Computed values

We ran DFT (PBEsol) on P at the O position (P_{O}) (site 3 of 5) in B-type scandium(III) oxide (C2/m, no. 12) (sublattice concentration 1/27) and found that its substitution energy is 7.8 eV.
When I substituting for S (site 1 of 4) in AsTeS2 (P1) (12.5% I) is calculated with r2SCAN+rVV10, the theoretical gap between filled and empty levels is 0.000 eV.